DFT results

DFT-PBE predicts that the (110) surface of L10-ordered MnGa (7.7 Å film) has a density of electronic states g(E) within roughly 0.2 eV on either side of the Fermi level of 0.826 states/eV per atom and a maximum spin magnetic moment on a single atom of 2.994 Bohr magnetons.
DFT-r2SCAN gives a neutral nitrogen vacancy (V_N) (next to 4 Hf and 2 Ti) in cubic Hf3TiN4 (space group Pm-3m) (32-atom cell, from the pure elements) a formation energy of 3.54 eV.